We ran r2SCAN+rVV10//rev-vdW-DF2 on the reaction HBr* → Br* + H* on Mo(321) (remark: the same calculation in rev-vdW-DF2 missed its lab check; the saddle is mainly another motion than the bond's breaking) and found that its activation barrier from the adsorbed reactant is 0.08 eV and its energy of the transition state relative to the gas-phase reactant is -0.61 eV.
We ran RPBE//rev-vdW-DF2 on the ligand-dissociation step Ru(cyclo[C(CHCH3)CHCHCHCHCH])(CH2CHCHCH2)* ⟶ Ru(CH2CHCHCH2)* + cyclo[C(CHCH3)CHCHCHCHCH]* at the Ru(0001) surface (remark: the saddle has no imaginary mode on a rigid slab; the barrier may be too low, as DFT didn't follow the whole path) and found that its activation barrier from the adsorbed reactant is 0.35 eV.